r²SCAN+U gives NiVO4 (No. 74) an elastic stiffness C11 of 365 GPa, an elastic stiffness C12 of 170 GPa, an elastic stiffness C13 of 48.2 GPa, an elastic stiffness C22 of 436 GPa, an elastic stiffness C23 of 50.1 GPa and an elastic stiffness C33 of 181 GPa.
r²SCAN+U predicts that CaMoO3 (No. 15) has an elastic stiffness C46 of 26.6 GPa.
r²SCAN+rVV10 predicts that La6P2TeS3 (C2/m) has an elastic stiffness C11 of 176 GPa, an elastic stiffness C12 of 26.9 GPa, an elastic stiffness C13 of 31.1 GPa, an elastic stiffness C22 of 133 GPa, an elastic stiffness C23 of 74.0 GPa and an elastic stiffness C33 of 126 GPa.
r2SCAN predicts that Ru4Ga3Sn (No. 123) has an elastic stiffness C11 of 341 GPa, an elastic stiffness C12 of 147 GPa, an elastic stiffness C13 of 160 GPa, an elastic stiffness C33 of 330 GPa, an elastic stiffness C44 of 95.4 GPa and an elastic stiffness C66 of 85.7 GPa.
r2SCAN predicts that Cu4As (No. 87) has an elastic stiffness C11 of 183 GPa, an elastic stiffness C12 of 110 GPa, an elastic stiffness C13 of 117 GPa, an elastic stiffness C33 of 179 GPa, an elastic stiffness C44 of 50.1 GPa and an elastic stiffness C66 of 24.8 GPa.
r2SCAN predicts that Cu3Ti2Ta2O12 (No. 12) has an elastic stiffness C46 of 0.0 GPa.
r2SCAN predicts that NbMnGe (No. 62) has an elastic stiffness C44 of 111 GPa, an elastic stiffness C55 of 84.8 GPa and an elastic stiffness C66 of 148 GPa.
r2SCAN predicts that Heusler Pd2MnAl (No. 225) has an elastic stiffness C11 of 172 GPa, an elastic stiffness C12 of 146 GPa and an elastic stiffness C44 of 84.0 GPa.
r²SCAN+rVV10 gives C20H14N4O4 (No. 2) an elastic stiffness C45 of -1.1 GPa, an elastic stiffness C46 of -1.8 GPa and an elastic stiffness C56 of 0.3 GPa.
r2SCAN predicts that Y3ZnSi3 (No. 44) has an elastic stiffness C44 of 58.8 GPa, an elastic stiffness C55 of 63.4 GPa and an elastic stiffness C66 of 85.0 GPa.
r²SCAN+rVV10 predicts that ZrS2I2 (No. 2) has an elastic stiffness C45 of -0.2 GPa, an elastic stiffness C46 of 0.0 GPa and an elastic stiffness C56 of -0.9 GPa.
r²SCAN+rVV10 predicts that CuVP2S6 (No. 1) has an elastic stiffness C24 of -0.1 GPa, an elastic stiffness C25 of 0.8 GPa, an elastic stiffness C26 of 1.7 GPa, an elastic stiffness C34 of -0.2 GPa, an elastic stiffness C35 of 0.6 GPa and an elastic stiffness C36 of -0.8 GPa.
r2SCAN gives Ca2Rh4GaGe3 (No. 115) an elastic stiffness C11 of 172 GPa, an elastic stiffness C12 of 91.4 GPa, an elastic stiffness C13 of 112 GPa, an elastic stiffness C33 of 168 GPa, an elastic stiffness C44 of 38.9 GPa and an elastic stiffness C66 of 52.1 GPa.
r²SCAN+rVV10 predicts that C7H13ClN2O (No. 2) has an elastic stiffness C11 of 18.8 GPa, an elastic stiffness C12 of 3.7 GPa, an elastic stiffness C13 of 11.7 GPa, an elastic stiffness C22 of 32.3 GPa, an elastic stiffness C23 of 6.3 GPa and an elastic stiffness C33 of 41.7 GPa.
r2SCAN predicts that HfCu4Al (F-43m) has an elastic stiffness C11 of 201 GPa, an elastic stiffness C12 of 132 GPa and an elastic stiffness C44 of 81.7 GPa.
r2SCAN gives Ta2NiGe (No. 2) an elastic stiffness C24 of 6.9 GPa, an elastic stiffness C25 of 5.3 GPa, an elastic stiffness C26 of -17.2 GPa, an elastic stiffness C34 of -19.1 GPa, an elastic stiffness C35 of -12.8 GPa and an elastic stiffness C36 of 3.0 GPa.